| Formula | System | Theory | Remark | Result |
|---|---|---|---|---|
| amorphous carbon-doped silicon oxide (SiCOH) with a methyl/Si molar ratio of unity (represented by Si22C22O33H66) | reaction Si-CH3 + H2 → Si-H + CH4 of one molecule with one Si-CH3 bond, at one 1.86 Å bond picked for a low transition state, with the attacked Si bonded to 2 O and 2 C, and the leaving C to 3 H and 1 Si at angles of 110°, 111° and 112° to the bond, at the transition state | r²SCAN+rVV10 | the glass is a bond-switching model; other bonds change too | imaginary wavenumber with the rest of the glass held still 1163 cm-1; distance from the attacked Si to the leaving C 2.21 Å; distance from the attacked Si to the molecule's attacking H 1.69 Å; distance from the molecule's attacking H to the transferred H 1.15 Å; distance from the leaving C to the transferred H 1.34 Å |
| amorphous Si40O40N18C10H14 cell representing SiOCN with 11 at.% H | reaction Si-C + H2O → Si-OH + H-C of one molecule with one Si-C bond, at one 1.98 Å bond picked for a low transition state, with the attacked Si bonded to 3 O and 1 C, and the leaving C to 2 H and 2 Si at angles of 101°, 102° and 140° to the bond, at the transition state | r²SCAN+rVV10 | the glass is a bond-switching model | imaginary wavenumber with the rest of the glass held still 364 cm-1; distance from the attacked Si to the leaving C 2.55 Å; distance from the attacked Si to the molecule's O 1.79 Å; distance from the molecule's O to the transferred H 1.03 Å; distance from the leaving C to the transferred H 1.69 Å |
| hydrogenated amorphous silicon carbonitride (a-SiCN:H, 39 at.% H, Si36N22C28H54 cell) | reaction Si-N + CH3OH → Si-OCH3 + H-N of one molecule with one Si-N bond, at one 1.77 Å bond picked for a low transition state, with the attacked Si bonded to 2 N and 2 C, and the leaving N to 1 H and 2 Si at angles of 116° and 118° to the bond, at the transition state | r²SCAN+rVV10 | the glass is a bond-switching model; the attacked bond doesn't fully break | imaginary wavenumber with the rest of the glass held still 904 cm-1; distance from the attacked Si to the leaving N 1.92 Å; distance from the attacked Si to the molecule's O 2.00 Å; distance from the molecule's O to the transferred H 1.17 Å; distance from the leaving N to the transferred H 1.31 Å |
| hydrogenated amorphous silicon nitride (a-SiN:H, 20 at.% H, Si44N62H26 supercell) | reaction Si-H + HF → Si-F + H2 of one molecule with one Si-H bond, at one 1.49 Å bond picked for a low product, with the attacked Si bonded to 1 H and 3 N, and the leaving H to 1 Si, at the transition state | r²SCAN+rVV10 | the glass is a bond-switching model | imaginary wavenumber with the rest of the glass held still 441 cm-1; distance from the attacked Si to the leaving H 1.67 Å; distance from the attacked Si to the molecule's F 2.25 Å; distance from the molecule's F to the transferred H 1.12 Å; distance from the leaving H to the transferred H 1.02 Å |
| a-SiC:H with 42 at.% H (modeled as Si40C44H60) | reaction Si-H + H2O → Si-OH + H2 of one molecule with one Si-H bond, at one 1.49 Å bond picked for a low transition state, with the attacked Si bonded to H at 1.49, C at 1.85, C at 1.93 and C at 1.97 Å, and the leaving H to 1 Si, at the transition state | r²SCAN+rVV10 | the glass is a bond-switching model | imaginary wavenumber with the rest of the glass held still 1100 cm-1; distance from the attacked Si to the leaving H 1.76 Å; distance from the attacked Si to the molecule's O 1.94 Å; distance from the molecule's O to the transferred H 1.20 Å; distance from the leaving H to the transferred H 1.03 Å |
| phosphosilicate glass (PSG) with P:Si = 1:8 (Si32P4O74 model) | reaction Si-O + H2O → Si-OH + H-O of one molecule with one Si-O bond, at one 1.6 Å bond picked as typical, with the attacked Si bonded to 4 O, and the leaving O to 2 Si at an angle of 161° to the bond, at the transition state | r²SCAN+rVV10 | the glass is a bond-switching model | imaginary wavenumber with the rest of the glass held still 99 cm-1; distance from the attacked Si to the leaving O 1.95 Å; distance from the attacked Si to the molecule's O 1.71 Å; distance from the molecule's O to the transferred H 1.76 Å; distance from the leaving O to the transferred H 1.00 Å |
| OSG (SiCOH) with two methyl groups per three Si atoms (modeled as Si27C18O45H54) | reaction Si-O + HF → Si-F + H-O of one molecule with one Si-O bond, at one 1.63 Å bond picked as typical, with the attacked Si bonded to 3 O and 1 C, and the leaving O to 2 Si at an angle of 148° to the bond, at the transition state | r²SCAN+rVV10 | the glass is a bond-switching model; the highest of 2 saddles | imaginary wavenumber with the rest of the glass held still 171 cm-1; distance from the attacked Si to the leaving O 1.79 Å; distance from the attacked Si to the molecule's F 2.00 Å; distance from the molecule's F to the transferred H 1.33 Å; distance from the leaving O to the transferred H 1.07 Å |
| amorphous carbon-doped silicon oxide (SiCOH) with a methyl/Si molar ratio of one third (represented by Si30C10O55H30) | reaction Si-CH3 + H2O → Si-OH + CH4 of one molecule with one Si-CH3 bond, at one 1.83 Å bond picked for a low transition state, with the attacked Si bonded to 3 O and 1 C, and the leaving C to 3 H and 1 Si at angles of 109°, 111° and 113° to the bond, at the transition state | r²SCAN+rVV10 | the glass is a bond-switching model | imaginary wavenumber with the rest of the glass held still 1119 cm-1; distance from the attacked Si to the leaving C 2.20 Å; distance from the attacked Si to the molecule's O 1.78 Å; distance from the molecule's O to the transferred H 1.13 Å; distance from the leaving C to the transferred H 1.48 Å |
| standard-density a-SiO2 network prepared by the bond-switch technique | reaction Si-O + H2O → Si-OH + H-O of one molecule with one Si-O bond, at one 1.6 Å bond picked as typical, with the attacked Si bonded to 4 O, and the leaving O to 2 Si at an angle of 156° to the bond, at the transition state | r²SCAN+rVV10 | the glass is a bond-switching model | imaginary wavenumber with the rest of the glass held still 468 cm-1; distance from the attacked Si to the leaving O 1.90 Å; distance from the attacked Si to the molecule's O 1.81 Å; distance from the molecule's O to the transferred H 1.43 Å; distance from the leaving O to the transferred H 1.07 Å |
| amorphous silicon oxycarbide with 9% C and no H (modelled as Si42C10O64) | reaction Si-O + H2O → Si-OH + H-O of one molecule with one Si-O bond, at one 1.68 Å bond picked for a low transition state and for a low product, with the attacked Si bonded to 3 O and 1 C, and the leaving O to 2 Si at an angle of 125° to the bond, at the transition state | r²SCAN+rVV10 | the glass is a bond-switching model | imaginary wavenumber with the rest of the glass held still 465 cm-1; distance from the attacked Si to the leaving O 2.08 Å; distance from the attacked Si to the molecule's O 1.78 Å; distance from the molecule's O to the transferred H 1.09 Å; distance from the leaving O to the transferred H 1.35 Å |